At the r2SCAN-L level, Ca$_2$MgVO$_4$ [Cmmm] (remark: not the ground state; doubtful: it includes the strain energy of another functional's geometry) shows a mixing enthalpy with respect to Cmmm Mg$_3$VO$_4$ and Cmmm Ca$_3$VO$_4$ of 106.1 meV per atom.